rhombohedral barium titanate (R3m, no. 160), germanium-for-barium substitution by DD-RSH-CAM => distance from the Ge atom to its nearest neighbour, O (charge +2) 1.80 Å, displacement of the Ge atom from the lattice site (charge +2) 1.12 Å, distance from the Ge atom to its nearest neighbour, O (charge 0) 1.98 Å, displacement of the Ge atom from the lattice site (charge 0) 0.80 Å
O-vacancy defect near the interface of an amorphous Al$_2$O$_3$ film on amorphous SiO$_2$, distance to interface 2 = 0.5 Å, in a-Al$_2$O$_3$, Al coordination number 3 by HSE06 (remark: one site in one model) => net spin moment (charge state +2) 0.00 μB, shortest distance across the vacancy, Al-Al (charge state +2) 3.23 Å
one additional In atom in an amorphous borosilicate network with four B atoms per 15 Si atoms, net charge +1, Fermi energy at midgap, cell average over ground-state sites by PBEsol on r²SCAN geometries (remark: not checked against measurements; the glass is a bond-switching model) => solution energy (against bulk In) 0.69 eV, solution energy (against a free In atom) -2.04 eV
TiO$_2$ (anatase, 8 f.u.) with 2 of the Ti sites occupied by Al and 1 of the O sites vacant, lowest arrangement found, (001) film at +2% biaxial strain, space group P-1 by r²SCAN+rVV10 (remark: not checked against measurements) => strain energy relative to the stress-free cell 12.9 meV per formula unit, mean in-plane stress (positive if tensile) 2.7 GPa